1. Sn3Ge4SeTe6 [Cm], -1% biaxial strain in the (001) plane: r2SCAN meta-GGA elastic strain energy 1.005 meV atom⁻¹, mean in-plane stress (negative in compression) -0.484 GPa
2. FeCo2NiB2 [Fmm2, #42], (100)-plane biaxial strain: -2%: WC magnetization M 0.7 μB per atom
3. BaSrZr2O6 [P4/mmm]: r2SCAN meta-GGA computed smallest direct gap 4.075 eV
4. CdPbH3F3 [Pmmm]: GGA-PBEsol ΔEf -0.7 eV/atom
5. GeSi5 [P3m1, #156], ε_[0001] = +2%, uniaxial: HSE06@PBE computed energy band gap 1.1 eV
6. Pb2SnCd2S5 [R3m, #160]: TPSS volume per atom 24 Å³ per atom
7. SnSb2Se2Te2 [R-3m, #166], +1.6% equibiaxial strain in (0001), other strain components zero: SCAN density of states N(E) averaged over approximately EF ± 0.2 eV 0.297 states/eV per atom
8. Heusler Co2MnSb: GGA-PBE (remark: doubtful) density of states N(E) averaged over approximately EF ± 0.2 eV 0.320 states/eV per atom, DOS spin polarization near EF 42.36 %